First-principles data

DFT (r2SCAN) gives Cd2SeTe (P-4m2) an energy relative to the ordered R3m structure of -4.721 meV/atom.

revPBE gives intermetallic Au2In3Sn (R-3m, no. 166) (ordered R-3m structure with 50% unlike-atom pairs) (remark: doubtful: it includes the strain energy of another functional's geometry) an energy relative to the ordered R3m structure of -1.231 meV/atom.

PBEsol+D3(BJ) gives ordered AlSb0.5P0.5 (Ima2, no. 46) (remark: doubtful: it includes the strain energy of another functional's geometry) an energy relative to the ordered R3m structure of -7.923 meV/atom.

hybrid DFT (HSE06) predicts that SbAs (P2_1/m, no. 11) (remark: doubtful: it includes the strain energy of another functional's geometry) has an energy relative to the ordered R3m structure of 94.74 meV/atom.

PBE0 predicts that Al2NP (R3m, no. 160) (ordered Pm structure with 50% unlike-atom pairs) (remark: doubtful: it includes the strain energy of another functional's geometry) has an energy relative to the ordered R3m structure of 0.007 meV/atom.

DFT-PBE predicts that scandium indium nitride (Sc4In3N7) (R-3m, no. 166) (ordered R-3m structure with 29% unlike-atom pairs) has an energy relative to the ordered R3m structure of 0.553 meV/atom.

PET-MAD-S 1.6 (machine-learned potential) gives ordered In0.5Ga0.5N (Ima2, no. 46) an energy relative to the ordered R3m structure of -15.77 meV/atom.

DFT-PBE gives MgCaOS (Cm, no. 8) (remark: doubtful: it includes the strain energy of another functional's geometry) an energy relative to the ordered R3m structure of -50.16 meV/atom.

DFT-PBE gives ordered Ga0.5Al0.5P (Ima2, no. 46) an energy relative to the ordered R3m structure of 0.341 meV/atom.

DFT (r2SCAN) predicts that ordered LiGa0.5Al0.5Ge (Ima2, no. 46) (remark: doubtful: it includes the strain energy of another functional's geometry) has an energy relative to the ordered R3m structure of 0.076 meV/atom.

revPBE gives B2NP (R3m, no. 160) (ordered Pm structure with 50% unlike-atom pairs) (remark: doubtful: it includes the strain energy of another functional's geometry) an energy relative to the ordered R3m structure of -0.005 meV/atom.

PET-OMat-S (machine-learned potential) predicts that Ga2PAs (Ima2) has an energy relative to the ordered R3m structure of -0.777 meV/atom.